Computed values

A sheet of Hf2Pt2Se7S was studied in PW91 (remark: doubtful: it includes the strain energy of another functional's geometry), where its alloy formation energy referenced to the corresponding HfPtSe4 and HfPtS4 sheets equals 5.180 meV per atom.